Calculated properties

With DFT (r2SCAN), we obtain for LaCuP (space group P6_3/mmc) (cell parameters taken from LaPdP) a D(E) averaged from about 0.2 eV below to about 0.2 eV above EF of 0.866 states/eV per atom, a GH of 42.64 GPa, a polycrystalline Young's modulus (Hill) of 107.5 GPa, an elastic tensor component C11 of 132.6 GPa, an elastic tensor component C12 of 28.42 GPa and an elastic tensor component C13 of 62.53 GPa.
Calculations on MAX-phase Hf2AlC with N12 yield an elastic tensor component C33 of 265.5 GPa, an elastic tensor component C44 of 103.5 GPa, a polycrystalline Poisson's ratio ν (Hill average) of 0.209, a polycrystalline longitudinal sound velocity of 5.426 km/s, a polycrystalline transverse sound velocity of 3.292 km/s and a θD from elastic constants of 429.0 K.
Experimentally, Ag4Ge (phase not stated) has a band gap of 0 eV (a metal, no gap). Calculations on Ag4Ge (space group P4/nbm) with HSEsol yield a theoretical energy gap of 0.00 eV.
Calculations on Ga2B2As3Sb (space group P3m1) (biaxial ε∥ = -1%, (10-10) plane) with TM yield a D(E) averaged from about 0.2 eV below to about 0.2 eV above EF of 0.158 states/eV per atom.